crystal, symmetry, case, method, Seebeck coefficient at 900 K (doping 1e+18 per cm³) [μV/K], Seebeck coefficient at 900 K (doping 1e+19 per cm³) [μV/K], Seebeck coefficient at 900 K (doping 1e+20 per cm³) [μV/K], Seebeck coefficient at 900 K (doping 1e+21 per cm³) [μV/K]
Y2GeO5, Pnma, p-type conduction, r²SCAN + SOC, 816, 618, 419, 217